DFT results

interstitial chlorine just below the silicon-terminated (011) surface of IrSi, with b < a < c, Cl loading of 1.3 atoms/nm², energetically preferred site 2.15 to 4.3 Å deep / rev-vdW-DF2 (remark: a whole plane shifted sideways, so it may depend on the slab's size; metastable, as a structure with a displaced host atom lies lower) / height of Cl relative to the top atomic plane of the clean surface -4.07 Å / shortest Cl–Si distance 2.18 Å / shortest Cl–Ir distance 2.26 Å / Cl Bader charge -0.59 e